Calculated properties

| compound | symmetry | theory | mean distance from O to its 2 nearest neighbours [Å] |
|---|---|---|---|
| SiSO | I212121 | r²SCAN | 1.635 |